monoclinic ZrO2 [P21/c], Au on Zr's site, net spin 1 μB at charge -4 and 0 μB at charge -5 / HSE06 + one-dimensional multiphonon theory (remark: it has rearranged away from the named sites; one charge is never the lowest (negative U); an unsure charge correction; other routes probably dominate; the repulsion is overstated; such values missed their lab check badly, and real capture can be far faster) / electron-capture cross section of the -4 charge state at 300 K, direct multiphonon process: 1.3e-22 cm² / electron-capture cross section of the -4 charge state at 150 K, direct multiphonon process: 1.7e-24 cm² / electron-capture cross section of the -4 charge state at 450 K, direct multiphonon process: 9.1e-22 cm² / C_n (300 K, direct multiphonon capture, defect charge q = -4 before capture): 8.5e-16 cm³/s / thermal activation energy of σ_n near 300 K, electron capture at q = -4: 0.14 eV
α-quartz SiO2 [P3_221], nearest-neighbor Al_Si–F_i pair, total magnetization (μB): 1 for q = +1, 0 for q = 0 / DD-r2SCAN + one-dimensional multiphonon theory with HSE06 coupling (remark: the same atoms are lower as another defect; the carrier changes its orbital on the way; from an extrapolated curve; near or past the s-wave limit, so it only shows fast capture; such values missed their lab check badly, and real capture can be far faster) / direct multiphonon hole capture cross-section at 300 K, charge state 0: 1.1e-14 cm²
wurtzite AlN [P6_3mc], N_i center, total magnetization (μB): 2 for q = +1, 1 for q = 0 / r2SCAN + one-dimensional multiphonon theory with HSE06 coupling (remark: such values missed their lab check badly, and real capture can be far faster) / direct multiphonon hole capture cross-section at 300 K, charge state 0: 4e-17 cm²
α-Al2O3, nearest-neighbor Mg_Al–H_i pair, M_tot = 0 μ_B at q = 0, M_tot = 1 μ_B at q = -1, metastable state at q = 0 / HSE06 + one-dimensional multiphonon theory (remark: one charge is never the lowest (negative U); one vibration describes it poorly; from an extrapolated curve; such values missed their lab check badly, and real capture can be far faster) / electron-capture cross section of the 0 charge state at 300 K, direct multiphonon process: 3e-21 cm² / electron-capture cross section of the 0 charge state at 150 K, direct multiphonon process: 2.8e-21 cm² / electron-capture cross section of the 0 charge state at 450 K, direct multiphonon process: 1.4e-20 cm² / C_n (300 K, direct multiphonon capture, defect charge q = 0 before capture): 5.7e-14 cm³/s / thermal activation energy of σ_n near 300 K, electron capture at q = 0: 0.05 eV
wurtzite GaN [P6_3mc], nearest-neighbor Sc_Ga–N_i pair, total magnetization (μB): 1 for q = 0, 0 for q = -1 / HISS + one-dimensional multiphonon theory with HSE06 coupling (remark: such values missed their lab check badly, and real capture can be far faster) / electron-capture cross section of the 0 charge state at 300 K, direct multiphonon process: 8.8e-16 cm²
rutile GeO2 [P4_2/mnm], Fe_Ge center, M_tot = 2 μ_B at q = 0, M_tot = 3 μ_B at q = -1, metastable state at q = -1 / DD-r2SCAN + one-dimensional multiphonon theory with HSE06 coupling (remark: a lower electronic state was found; other routes probably dominate; such values missed their lab check badly, and real capture can be far faster) / direct multiphonon hole capture cross-section at 300 K, charge state -1: 6.8e-22 cm²
diamond cubic Si [Fd-3m], Zn on Si's site next to interstitial O, net spin 0 μB at charge 0 and 1 μB at charge -1, in a metastable form at charge 0 / DD-r2SCAN + one-dimensional multiphonon theory with HSE06 coupling (remark: from an extrapolated curve; such values missed their lab check badly, and real capture can be far faster) / electron-capture cross section of the 0 charge state at 300 K, direct multiphonon process: 7.1e-15 cm²
4H-SiC [P63mc], As on Si's site next to vanadium (V, which isn't a vacancy) on Si's site, on the hexagonal site of Si and the quasi-cubic site of Si, net spin 0 μB at charge +2 and 1 μB at charge +1 / DD-r2SCAN + one-dimensional multiphonon theory with HSE06 coupling (remark: the pair isn't bound at some charges; other routes probably dominate; such values missed their lab check badly, and real capture can be far faster) / direct multiphonon hole capture cross-section at 300 K, charge state +1: 1e-20 cm²
zinc-blende InP [F-43m], Sb_In center, total magnetization (μB): 1 for q = +1, 0 for q = 0 / HSE06 + one-dimensional multiphonon theory (remark: such values missed their lab check badly, and real capture can be far faster) / electron-capture cross section of the +1 charge state at 300 K, direct multiphonon process: 3.2e-13 cm² / electron-capture cross section of the +1 charge state at 150 K, direct multiphonon process: 7.9e-13 cm² / electron-capture cross section of the +1 charge state at 450 K, direct multiphonon process: 1.8e-13 cm² / C_n (300 K, direct multiphonon capture, defect charge q = +1 before capture): 1.3e-05 cm³/s / thermal activation energy of σ_n near 300 K, electron capture at q = +1: -0.04 eV
Ga1 In1 O4 Zn1 [P2/m], nearest-neighbor Mg_Zn–V_In pair, ordered cation arrangement, at the In site with 6 O nearest neighbours, mean distance 2.19 Å, net magnetization 2 μB in charge state -1 and 1 μB in charge state -2 / HSE06 + one-dimensional multiphonon theory (remark: the same atoms are lower as another defect; the carrier changes its orbital on the way; from an extrapolated curve; such values missed their lab check badly, and real capture can be far faster) / electron-capture cross section of the -1 charge state at 300 K, direct multiphonon process: 3.2e-18 cm² / electron-capture cross section of the -1 charge state at 150 K, direct multiphonon process: 6.3e-19 cm² / electron-capture cross section of the -1 charge state at 450 K, direct multiphonon process: 7e-18 cm² / C_n (300 K, direct multiphonon capture, defect charge q = -1 before capture): 7.6e-11 cm³/s / thermal activation energy of σ_n near 300 K, electron capture at q = -1: 0.06 eV
rhombohedral LaAlO3 [R-3c], Bi on Al's site, net spin 1 μB at charge +1 and 0 μB at charge 0 / HSE06 + one-dimensional multiphonon theory (remark: one charge is never the lowest (negative U); depends on where the coupling is taken; such values missed their lab check badly, and real capture can be far faster) / direct multiphonon hole capture cross-section at 300 K, charge state 0: 4.4e-22 cm² / direct multiphonon hole capture cross-section at 150 K, charge state 0: 5.2e-23 cm² / direct multiphonon hole capture cross-section at 450 K, charge state 0: 3.9e-21 cm² / hole capture coefficient C_p at 300 K by direct multiphonon capture, initial charge state 0: 3.1e-15 cm³/s / apparent activation energy E_σ for hole capture at charge 0, from the cross-section near 300 K: 0.12 eV
zinc-blende ZnS [F-43m], Cu on Zn's site, net spin 1 μB at charge 0 and 0 μB at charge -1 / HSE06 + one-dimensional multiphonon theory (remark: from an extrapolated curve; other routes probably dominate; such values missed their lab check badly, and real capture can be far faster) / direct multiphonon hole capture cross-section at 300 K, charge state -1: 7.5e-21 cm² / direct multiphonon hole capture cross-section at 150 K, charge state -1: 1.2e-22 cm² / direct multiphonon hole capture cross-section at 450 K, charge state -1: 1.9e-19 cm² / hole capture coefficient C_p at 300 K by direct multiphonon capture, initial charge state -1: 8.5e-14 cm³/s / apparent activation energy E_σ for hole capture at charge -1, from the cross-section near 300 K: 0.20 eV